Calculated properties

| Compound | Space group | Theory | States at the Fermi level [per eV per atom] |
|---|---|---|---|
| Tm2Ni2Sn | P4/mbm | r2SCAN | 0.54 |
| ScNb3Mn8 | Cm | r2SCAN | 0.70 |